First-principles data

Within PET-OMat-S (machine-learned potential), Sn4Cd2Te5S (space group Cmmm) (remark: doubtful: the cell and its end members may not have kept one structure) is found to have an energy relative to the composition-weighted average of Sn2CdS3 and Sn2CdTe3 in their I4/mmm forms of 21.46 meV atom⁻¹. Sn4Cd2Te3S3 (space group Amm2) was studied in PET-OMat-S (machine-learned potential) (remark: doubtful: the cell and its end members may not have kept one structure), where its energy relative to the composition-weighted average of Sn2CdS3 and Sn2CdTe3 in their I4/mmm forms equals 56.84 meV atom⁻¹. Within r2SCAN+SOC, CdS2Sn2Te (space group Cmcm) (remark: doubtful: the cell and its end members may not have kept one structure) is found to have an energy relative to the composition-weighted average of Sn2CdS3 and Sn2CdTe3 in their I4/mmm forms of 57.93 meV atom⁻¹.